Computed values

We ran DFT-r2SCAN on Zr2SnSiO8 (space group Imm2) and found that its density is 5.558 g/cm³, its mean distance to the nearest neighbour is 1.913 Å, its lattice constant a is 6.562 Å, its lattice constant b is 6.676 Å, its lattice constant c is 6.236 Å and its mean distance from the Zr site to its 6 nearest neighbours is 2.094 Å.
When CaV2Se4 (space group C2/m) is calculated with DFT-r2SCAN, the density is 4.767 g/cm³, the mean distance to the nearest neighbour is 2.587 Å, the lattice constant a is 14.53 Å, the lattice constant b is 3.784 Å, the lattice constant c is 6.206 Å and the β of the conventional cell is 110.8 °.
When TaWCo3Al3 (space group Pmm2) is calculated with PBEsol+DMFT, the largest lasting moment of a d shell in the paramagnet is 0.485 μB, the largest instantaneous moment of a d shell is 1.528 μB and the mass enhancement of the quasiparticles is 1.449.
When Ni2Cu4Al9 (space group P-3m1) (at 15 GPa) is calculated with WC, the density of states within about 0.4 eV of the Fermi level is 0.214 states/eV per atom.
When ordered Cs1.5K1.5P (space group R-3m) is calculated with SG4 (remark: without LO-TO splitting), the highest zone-center phonon frequency is 219 cm⁻¹.
When Pd2In3 (space group P-3m1) is calculated with MACE-MPA-0 (machine-learned potential), the volume is 21 Å³ per atom.
We ran DFT-r2SCAN on NbV2Si6 (space group C222) and found that its volume is 13 Å³ per atom.
When L21 MnCo2Al (-1.6% biaxial strain in the (110) plane) is calculated with DFT-PBEsol, the density is 7.632 g/cm³, the mean distance to the nearest neighbour is 2.396 Å, the shortest distance from Al to its first shell of neighbours is 2.397 Å, the longest distance from Al to its first shell of neighbours is 2.437 Å and the strain normal to the (110) plane is 0.957 %.